Simulation summary

r²SCAN run on TiC in Fm-3m, Cl trapped at a vacancy of C, Cl next to 6 Ti and 12 C, including the vacancy's formation, Cl taken from HCl with release of H2, removed C referred to the pure element (remark: not checked against measurements) finished: solution energy (without zero-point energy) = 1.34 eV, solution energy (with zero-point energy) = 1.36 eV
rev-vdW-DF2 on r2SCAN+rVV10 geometries run on amorphous phase of MgSiO3, one Kr atom, at one cell's lowest site, centred 2.33 Å from the nearest atom of the undisturbed glass, closest contact Kr to O 2.74 Å (remark: not checked against measurements; a learned potential made the glass; bonds of the glass change) finished: solution energy (from the free gas, negative if bound) = 1.06 eV